r2SCAN gives ZrC (Fm-3m) (under uniaxial tension along [111], all other stress components relaxed) (remark: not checked against measurements; in r2SCAN an instability sets in before the peak) an ε_eng at peak tensile stress of 35 %. r2SCAN gives Pd2Si (P-62m) (Fe2P structure, under uniaxial tensile stress along [10-10]) (remark: not checked against measurements; in r2SCAN an instability sets in before the peak) an ε_eng at peak tensile stress of 50 %. RPBE gives ZrSi2 (Cmcm) (C49 structure, axes c < a < b, in tension along [010], other stresses relaxed) (remark: not checked against measurements) an ε_eng at peak tensile stress of 20 %. PBEsol gives BaSnO3 (Pm-3m) (cubic perovskite phase, loaded in tension along [100] under uniaxial-stress conditions) (remark: not checked against measurements; in r2SCAN an instability sets in before the peak) an ε_eng at peak tensile stress of 22.5 %.